- vacant O site near the boundary between Al₂O₃ and In₀.₅Ga₀.₅As(110), 4.2 Å into the amorphous Al2O3 from interface 2, the lower (110) face of In0.5Ga0.5As against Al2O3, at a site bonded to 3 Al: HSE (remark: one site in one model; shallow levels aren't counted; includes a wider rearrangement of the stack; a lower structure may be missing) stable charge across the gap of In0.5Ga0.5As 2 e